* largely disordered PbZr gate electrode on a-Al$_2$O$_3$, with 4.5 interfacial O atoms per nm²: r2SCAN (remark: a learned potential made the glass) vacuum work function of the separated metal slab 4.293 eV
* Zr$_3$In gate electrode on a-Al$_2$O$_3$: r2SCAN (remark: a learned potential made the glass) vacuum work function of the separated metal slab 3.539 eV, work of separation W$_{sep}$ without relaxation 1.934 J m-2
* V gate electrode on a-HfSiO$_4$: r2SCAN (remark: a learned potential made the glass) vacuum work function of the separated metal slab 3.777 eV, work of separation W$_{sep}$ without relaxation 2.350 J m-2
* largely disordered Tl$_3$Ti gate electrode on a-HfO$_2$, with 7 interfacial O atoms per nm²: r2SCAN (remark: a learned potential made the glass) vacuum work function of the separated metal slab 4.260 eV
* crystalline W$_3$TaN$_4$ gate electrode on a-ZrO$_2$, with 4.5 interfacial O atoms per nm²: r2SCAN (remark: a learned potential made the glass) vacuum work function of the separated metal slab 6.054 eV
* Hf$_3$W gate electrode on a-ZrO$_2$: r2SCAN (remark: a learned potential made the glass) vacuum work function of the separated metal slab 3.556 eV, work of separation W$_{sep}$ without relaxation 4.174 J m-2
* largely disordered BeNb gate electrode on a-HfSiO$_4$: r2SCAN (remark: a learned potential made the glass) vacuum work function of the separated metal slab 3.890 eV, work of separation W$_{sep}$ without relaxation 2.500 J m-2
* crystalline MoZr on amorphous ZrO2 with 7 O/nm² between them: r2SCAN (remark: a learned potential made the glass) vacuum work function of the separated metal slab 4.049 eV, work of separation W$_{sep}$ without relaxation 3.715 J m-2
* largely disordered CrHf gate electrode on a-HfSiO$_4$, with 7 interfacial O atoms per nm²: r2SCAN (remark: a learned potential made the glass) vacuum work function of the separated metal slab 3.711 eV
* largely disordered AlPb gate electrode on a-Al$_2$O$_3$, with 4.5 interfacial O atoms per nm²: r2SCAN (remark: a learned potential made the glass) vacuum work function of the separated metal slab 4.783 eV
* crystalline NbWC$_2$ gate electrode on a-Al$_2$O$_3$: r2SCAN (remark: a learned potential made the glass) vacuum work function of the separated metal slab 3.896 eV, work of separation W$_{sep}$ without relaxation 1.080 J m-2
* crystalline Rh gate electrode on a-HfSiO$_4$, with 4.5 interfacial O atoms per nm²: r2SCAN (remark: a learned potential made the glass) vacuum work function of the separated metal slab 5.806 eV, work of separation W$_{sep}$ without relaxation 0.971 J m-2
* largely disordered Ca$_3$Mo gate electrode on a-HfO$_2$, with 7 interfacial O atoms per nm²: r2SCAN (remark: a learned potential made the glass) vacuum work function of the separated metal slab 2.887 eV
* crystalline MoVN$_2$ gate electrode on a-Al$_2$O$_3$, with 4.5 interfacial O atoms per nm²: r2SCAN (remark: a learned potential made the glass) vacuum work function of the separated metal slab 5.713 eV
* W$_3$Cr gate electrode on a-HfO$_2$: r2SCAN (remark: a learned potential made the glass) vacuum work function of the separated metal slab 4.155 eV, work of separation W$_{sep}$ without relaxation 2.906 J m-2
* crystalline Re$_3$Mo gate electrode on a-Al$_2$O$_3$, with 7 interfacial O atoms per nm²: r2SCAN (remark: a learned potential made the glass) vacuum work function of the separated metal slab 5.428 eV, work of separation W$_{sep}$ without relaxation 1.369 J m-2
* largely disordered HfPt gate electrode on a-HfO$_2$, with 2 interfacial O atoms per nm²: r2SCAN (remark: a learned potential made the glass) vacuum work function of the separated metal slab 3.787 eV, work of separation W$_{sep}$ without relaxation 4.146 J m-2
* crystalline TaWN2 on amorphous ZrO2 with 4.5 O/nm² between them: r2SCAN (remark: a learned potential made the glass) vacuum work function of the separated metal slab 5.951 eV
* largely disordered PtZr on amorphous ZrO2 with 7 O/nm² between them: r2SCAN (remark: a learned potential made the glass) vacuum work function of the separated metal slab 4.082 eV
* NiPd gate electrode on a-Al$_2$O$_3$: r2SCAN (remark: a learned potential made the glass) vacuum work function of the separated metal slab 4.626 eV, work of separation W$_{sep}$ without relaxation 1.267 J m-2
* crystalline Zr$_3$WC$_4$ gate electrode on a-HfO$_2$, with 2 interfacial O atoms per nm²: r2SCAN (remark: a learned potential made the glass) vacuum work function of the separated metal slab 5.171 eV, work of separation W$_{sep}$ without relaxation 3.355 J m-2
* largely disordered MoTl gate electrode on a-ZrO$_2$, with 7 interfacial O atoms per nm²: r2SCAN (remark: a learned potential made the glass) vacuum work function of the separated metal slab 4.634 eV
* crystalline Hf$_3$W gate electrode on a-Al$_2$O$_3$, with 7 interfacial O atoms per nm²: r2SCAN (remark: a learned potential made the glass) vacuum work function of the separated metal slab 3.654 eV, work of separation W$_{sep}$ without relaxation 2.621 J m-2
* crystalline IrW gate electrode on a-Al$_2$O$_3$: r2SCAN (remark: a learned potential made the glass) vacuum work function of the separated metal slab 4.966 eV, work of separation W$_{sep}$ without relaxation 2.584 J m-2